Calculated properties

Within DFT-PBEsol, Mg5In2 (space group C2/m) (+3% biaxial strain in the (100) plane, other dimensions held) is found to have an avg. NN distance rNN of 3.005 angstrom, a shortest Mg–X distance (X in the first shell) of 2.985 angstrom and a first-shell Mg bond distance (max.) of 3.882 angstrom.

An isolated sheet of Se3Br was studied in DFT-PBE, where its avg. NN distance rNN equals 2.335 angstrom, its distance between the outermost atomic planes equals 7.828 angstrom, its lattice parameter a equals 8.557 angstrom, its cell length b equals 13.86 angstrom and its average Se-site bond length (first coordination sphere) equals 2.334 angstrom.

Ti2SnO6 (space group C222) (using the Ti2GeO6 cell parameters) was studied in DFT-PBE, where its avg. NN distance rNN equals 1.801 angstrom and its mean distance d_avg of the 4 nearest atoms from the Sn site equals 1.923 angstrom.

ordered Ga0.375Al0.625As (space group P3m1) (+2.4% (11-20) biaxial strain, out-of-plane dimension fixed) was studied in DFT-r2SCAN, where its avg. NN distance rNN equals 2.484 angstrom, its shortest As–X distance (X in the first shell) equals 2.482 angstrom and its first-shell As bond distance (max.) equals 2.518 angstrom.